Calculated properties

DFT (PBEsol) run on Rb5NaO2Te (P4/mmm) finished: incompressibility = 19 GPa
PBE0 run on Ba2MnTeO6 (Fm-3m), biaxially strained by +1.5% in the (001) plane (remark: not the ground state; without LO-TO splitting) finished: highest phonon wavenumber at q = 0 (without LO–TO splitting) = 712 cm-1
HSE06+BSE run on BaAl2O4 (C2), -2.4% uniaxial strain along [001] finished: 589 nm refractive index with excitonic contributions included = 1.795 [experimental value: unstrained BaAl2O4 (P63): refractive index 1.683 (at 589 nm)]
DFT-LDA run on Cu2InBS4 (I-4) finished: heat of formation = -0.52 eV per atom
HSE06 hybrid DFT run on Pd2Ag3 (C2/m) finished: calculated energy band gap = 0.00 eV
DFT (PBEsol) run on Sr2PtAl (R3m) (remark: without LO-TO splitting) finished: highest phonon wavenumber at q = 0 (without LO–TO splitting) = 305 cm-1
DFT-LDA run on dizirconium silicide (Zr2Si) (I4/mcm) finished: heat of formation = -0.84 eV per atom [experimental value: formation enthalpy -210 kJ/mol, or -0.724 eV/atom (298 K)]
r2SCAN meta-GGA run on PrCoCuB2 (F222) finished: average DOS within approximately ±0.4 eV of the Fermi level = 0.769 states/eV per atom, degree of spin polarisation around EF = 43.18 %, highest spin moment of any atom = 2.112 Bohr magnetons